Crystal	Case	Method	Remark	Hf 4f7/2 core ionization energy (relative to the vacuum level of the surface with no adsorbate, calibrated using one experimental peak) [eV]
bare monoclinic HfO2(001)	surface Hf atom (bonded to 6 O, and to Co of the adsorbate; 1.1 Å below the adsorbate-free surface's top heavy atom) beside intact adsorbed CoCp(CO)2, coverage 0.95 per nm²	HSE06 ΔSCF on r2SCAN+rVV10 geometries	its lab check passed, but had no case like this; the surface is metastable, as it has a lower form; its calibration, in a metal, may not carry over; a bond of the surface opens; less sure, as electrons probably drifted into a level that the hole pulls down; less sure for a transition metal in a compound	21.78